Calculated properties

Q: What does HSE06 give for As substituting for P in NaAg<sub>2</sub>PS<sub>4</sub> (I-42m, No. 121) (1 in 4)?
A: The substitution energy is 0.94 eV.

Q: What does MGGAC give for Sc<sub>3</sub>SbTe<sub>2</sub> (C2/c, No. 15)?
A: The calculated band gap is 0.00 eV.

Task: estimate the PBEsol result for MnAl<sub>5</sub>Cd (Ama2, No. 40).
Answer: volume 15.9 Å³/atom

Q: What does PBEsol+D3 give for a (100)-oriented InAl<sub>2</sub>Sb<sub>3</sub> surface (C2, No. 5) (13.3 Å film)?
A: The ionization energy is 4.63 eV.

Task: estimate the HSE06 result for the (100) surface of ZrTiSi4 (Pmma) (7.2 Å film) (remark: doubtful: it includes the strain energy of another functional's geometry).
Answer: surface energy 1.68 J/m2

Q: What does PBEsol give for Cu2Ag2EuSrGe4 (C222, #21)?
A: The mean distance from Eu to its 16 nearest neighbours is 3.314 Å.

Task: estimate the PET-OMat-S (machine-learned potential) result for a neutral Ga antisite on the P site in In<sub>2</sub>GaPSb<sub>2</sub> (P3m1, No. 156) (24-atom cell, from the pure elements).
Answer: defect formation energy 1.32 eV

Q: What does r2SCAN give for a (100)-oriented NiAu<sub>5</sub> surface (C2/m, No. 12) (13.1 Å film)?
A: The work function is 5.04 eV.

Task: estimate the r2SCAN+D3(BJ)-ATM result for C substituting for N (4-fold site) in LaTaN<sub>2</sub>O (Pmc2<sub>1</sub>, No. 26) (1 in 16).
Answer: net spin moment of the cell 1 μB and largest spin moment on one atom 0.455 μB

Q: What does HSE06 give for Te substituting for Br (next to 3 Pb) in a sheet of CaPb2Br6 (1 in 18) (remark: doubtful)?
A: The ionization energy is 7.02 eV.

Q: What does LDA give for the (010) surface of AgInTe2 (Pna21) (4.5 Å film)?
A: The electron affinity is 3.83 eV.

Q: What does PBEsol give for Cd substituting for Sn (6-fold site) in Nb<sub>10</sub>Sn<sub>7</sub> (P-31m, No. 162) (1 in 14)?
A: The density of states within about 0.4 eV of the Fermi level is 0.641 states/eV per atom.

Task: estimate the mBEEF result for Se substituting for S (site 1 of 4) in Hf<sub>2</sub>ZrNbS<sub>8</sub> (P-3m1, No. 164) (1 in 24) (remark: doubtful: it includes the strain energy of another functional's geometry).
Answer: substitution energy 0.51 eV

Task: estimate the r2SCAN result for MgCdHg<sub>4</sub>S<sub>6</sub> (Cm, No. 8).
Answer: mean electron mass 0.10 m_e

Task: estimate the PBEsol result for Mn7CrCo4Ge4 (P-43m) (remark: doubtful).
Answer: volume 11.3 Å³/atom

Q: What does r2SCAN give for Te substituting for As (site 2 of 5) in In<sub>2</sub>Ga<sub>2</sub>BAs<sub>5</sub> (Cm, No. 8) (1 in 15)?
A: The substitution energy is 1.01 eV.